First-principles data

When the reaction Hf(NMe2)4 → C8H23HfN4* + H* (by C-H scission; Hf(NMe2)4 = tetrakis(dimethylamido)hafnium) at a full inhibitor layer of butanethiol (bound by BuSH → C4H9S* + ½ H2; 6.1 per nm²), less one molecule per cell, on bare W(110) slab (surface cell area 1.48 nm²) is calculated with rev-vdW-DF2//r2SCAN+rVV10 (remark: not checked against measurements; a product has no bond to the surface, and might desorb; the reference layer relaxed to a lower form), the energy of the adsorbed products relative to the separated reactants is 0.52 eV.
We ran transition-state theory on rev-vdW-DF2//r2SCAN+rVV10 on the reaction [C3H7O]* + HfCl4 → Cl* + [C3H7O]HfCl3 at a full inhibitor layer of isopropanol (bound by iPrOH + OH* → C3H7O* + H2O; 5.0 per nm²) on non-crystalline HfO2 with 6.7 surface OH groups per square nanometer (1.19 nm² supercell, gas pressure 10 Pa) (remark: not checked against measurements; from a constrained structure, not a true saddle; one patch of a glass that a learned potential made; other bonds change too; the top may be a constrained point on the way into the layer; with estimated vibrations) and found that its base-10 logarithm of the per-site net rate in s⁻¹ at 150 °C, assuming no competing reactions is -10.0, its base-10 logarithm of the per-site net rate in s⁻¹ at 250 °C, assuming no competing reactions is -8.3 and its base-10 logarithm of the per-site net rate in s⁻¹ at 350 °C, assuming no competing reactions is -7.1.
We ran rev-vdW-DF2//r2SCAN+rVV10 on the reaction [C4H9S]* + InMe3 → Me* + [C4H9S]InMe2 (InMe3 = trimethylindium) at a full inhibitor layer of butanethiol (bound by BuSH → C4H9S* + ½ H2; 5.6 per nm²) on bare TiN(100) surface (surface cell area 1.78 nm²) (remark: not checked against measurements; from a constrained structure, not a true saddle; the constraint may raise the top; the reference layer relaxed to a lower form) and found that its transition-state energy relative to the separated reactants is 1.88 eV.
We ran optB88-vdW//r2SCAN+rVV10 on the reaction Ru(EtCp)2 → C14H17Ru* + H* (by C-H scission; Ru(EtCp)2 = bis(ethylcyclopentadienyl)ruthenium) at a full inhibitor layer of 1,3-diisopropylimidazol-2-ylidene (bound by IiPr → C9H15N2* + ½ H2; 1.9 per nm²), less one molecule per cell, on bare Ru(0001) slab (surface cell area 1.57 nm²) (remark: not checked against measurements) and found that its transition-state energy relative to the separated reactants is -0.71 eV, its Ea from the adsorbed state is 0.04 eV, its increase in TS energy caused by the inhibitor, relative to the uninhibited surface, each at its best site is 0.96 eV and its energy of the adsorbed products relative to the separated reactants is -1.41 eV.
When the reaction RuO4 → RuO3* + O* at a full inhibitor layer of isopropanol (bound by iPrOH → C3H7O* + ½ H2; 3.4 per nm²), less one molecule per cell, on bare Cu(111) slab (surface cell area 1.48 nm²) is calculated with rev-vdW-DF2//r2SCAN+rVV10 (remark: not checked against measurements; its electronic state is in doubt), the transition-state energy relative to the separated reactants is -2.06 eV, the Ea from the adsorbed state is 0.63 eV and the increase in TS energy caused by the inhibitor, relative to the uninhibited surface, each at its best site is -0.27 eV.
We ran transition-state theory on HSE06-D3(BJ)//r2SCAN+rVV10 on tricarbonyl(trimethylenemethane)ruthenium adsorbed on a full inhibitor layer of (tert-butyl)(dimethylamino)dimethylsilane (bound by SiMe2(tBu)(NMe2) + H* → SiC6H15* + C2H7N; 0.7 per nm²) on methylated amorphous SiO2 (a model of SiOCH), with 2.8 Si-CH3 and 1.4 OH per nm² (1.45 nm² cell) (remark: not checked against measurements; one patch of a glass that a learned potential made; the slab may have a lower form; with estimated vibrations) and found that its common logarithm of k_des in s⁻¹ for the molecularly adsorbed species leaving intact at 150 °C is 11.3 and its common logarithm of k_des in s⁻¹ for the molecularly adsorbed species leaving intact at 250 °C is 12.5.